First-principles data

| Compound | Symmetry | Method | Remark | Highest optical phonon frequency at Γ [cm-1] |
|---|---|---|---|---|
| Cd$_2$Hg$_3$Te$_5$ | Imm2 | MACE-MPA-0 (machine-learned potential) | without LO-TO splitting | 137 |